formula, system, method, d(Mo–As) at the TS (bond formed) [Å], d(Cl–In) at the TS (bond formed) [Å], transition-state interatomic distance of the Mo–Cl bond broken in the reaction [Å], minimum possible magnitude of the imaginary frequency at the saddle point [1/cm]
unpassivated InAs(110) surface, "reaction MoO2Cl2 → MoO2Cl* + Cl* (dissociative adsorption), 1.57 nm² slab cell", r2SCAN+rVV10, 2.51, 2.52, 3.09, 69